Computed values

The reaction Ru(tmm)(CO)3 → Ru(tmm)(CO)2* + CO (Ru(tmm)(CO)3 = tricarbonyl(trimethylenemethane)ruthenium) on unpassivated a-Al2O3 slab without adsorbates (10 Pa gas pressure, 1.11 nm² cell) was studied in transition-state theory on HSE06-D3(BJ)//r2SCAN+rVV10 (remark: r2SCAN+rVV10 missed its lab check on sticking probabilities; one patch of a glass that a learned potential made; the adsorbed molecule has a nearly broken bond), where its Arrhenius activation energy of the surface reaction starting from the adsorbed state at 250 °C equals 1.30 eV and its log10 of the rate constant from the adsorbed state in s⁻¹ at 250 °C equals 2.2.